glassy Ga2O3, Ga atom (bonded to 4 O; 3.43 Å from the defect) (the lower in coupling of 2 such) at an O vacancy holding one H (charge -1; as H on metal; the missing O was bonded to 4 Ga; nearest metals Ga at 1.2 Å, Ga at 1.5 Å, Ga at 3.2 Å, Ga at 3.4 Å and Ga at 3.4 Å)
functional: r2SCAN
remark: such values missed their lab check; a learned potential made the glass; metals trap two of the electrons, and in HSE06 such forms are almost never as stable as charge +1
C_Q (e²qQ/h) of ⁷¹Ga: -25.6 MHz
electric field gradient asymmetry parameter: 0.51

a single Pt adatom on monolayer WSe2, unreacted with the surface
functional: PBEsol
remark: the same calculation in r2SCAN+rVV10 missed its lab check; the program warned about an electronic state
−E_ads, relative to the free atom (positive for stable adsorption): 3.18 eV

Cu2O(100) with 5.6 bridging OH per nm² (a model of copper's native oxide), reaction O-H* + MoOCl4 → O-MoOCl3* + HCl, 1.43 nm² cell
functional: r2SCAN+rVV10
remark: this method missed its lab check on barriers; a spin crossing wasn't calculated
transition-state level, with the zero of energy at the separated reactants: -2.22 eV

gallium antimonide (GaSb) (F-43m), Sc on Ga's site at the antiphase boundary on (110), in the q = 0 charge state
functional: r2SCAN (VASP)
V_rel (far from the fault): 15.3 Å^3

monoclinic (P21/c) HfO2 with Ca on 3.12% of the cation sites and compensating vacancies on 1.56% of the O sites, clamped to the polar phase's (111) plane at +3% biaxial strain, in its own lowest orientation, one quasi-random Hf31CaO63 cell
functional: HSE06 on r2SCAN+rVV10 geometries
remark: not checked against measurements
highest occupied level relative to that of the polar Pca2_1 film, aligned at the anions: -0.11 eV
conduction band edge relative to that of the polar Pca21 film, with levels aligned at the anions: -0.12 eV

a single Ru adatom at an A step (with a square microfacet) of Rh(111)
functional: r2SCAN+rVV10
remark: functionals disagree on its spin; the slab's magnetism may be an artefact
step attachment energy at the ascending step edge, relative to the terrace (negative if bound to the step): -1.221 eV

non-crystalline In–Ga–Zn oxide with [In]:[Ga]:[Zn] = 10:1:1, In atom (bonded to 6 O; 2.64 Å from the defect) at interstitial H (charge +1; as a hydroxyl; nearest metals Ga at 2.4 Å, In at 2.6 Å, In at 2.9 Å, In at 3.1 Å and In at 3.3 Å)
functional: LAK on r2SCAN geometries
remark: such values missed their lab check, which had only other elements; a learned potential made the glass; includes a lasting rearrangement of the glass
C_Q(¹¹⁵In): -245 MHz

Ni2Al3 (P-3m1), Ti dopant on a Ni site
functional: LAK + defect scattering theory
remark: not checked against measurements
Δρ_0,avg/c in the dilute limit: 55.9 μΩ cm per at.%

amorphous Ga-Zn oxide (Ga:Zn = 2:1), Zn atom (bonded to 4 O; 3.12 Å from the defect) at interstitial H (charge -1; as H on metal; nearest metals Ga at 1.6 Å, Ga at 2.1 Å, Ga at 2.9 Å, Zn at 3.1 Å and Zn at 3.2 Å)
functional: LAK on r2SCAN geometries
remark: such values missed their lab check; a learned potential made the glass; usually not the lowest form at this charge; includes a lasting rearrangement of the glass
C_Q(⁶⁷Zn): -18.1 MHz

CH3OH(a) → CH2OH(a) + H(a) on IrAl(110)-Al/Ir
functional: optB88-vdW//rev-vdW-DF2
remark: the same calculation in rev-vdW-DF2 missed its lab check
forward barrier E_a,fwd, referenced to the adsorbed reactant: 0.97 eV
apparent activation energy relative to the gas-phase reactant: 0.14 eV

otherwise H-terminated Si(110), reaction C2H2(g) → C2H2* (addition to dangling bonds; one C atom bonds to each site) at two top atoms that surface each other across a trough (bare Si and bare Si), A = 1.25 nm² per surface cell
functional: RPBE//r2SCAN+rVV10
remark: r2SCAN+rVV10 missed its lab check on barriers
ΔE‡ measured from the infinitely separated reactants: 0.21 eV
reverse barrier: 2.49 eV

OH/NH-covered β-Si3N4(0001), with 6.0 OH nm⁻² and 6.0 NH nm⁻², reaction O-H* + Hf(NMe2)4 → O-Hf(NMe2)3* + HNMe2 (Hf(NMe2)4 = tetrakis(dimethylamido)hafnium), A = 1.50 nm² per cell
functional: r2SCAN+rVV10
remark: this method missed its lab check on barriers; a lower path may exist; the slab has a lower form
E_TS − E_IS, with the adsorbed state as initial state (IS): 0.08 eV
transition-state level, with the zero of energy at the separated reactants: -0.95 eV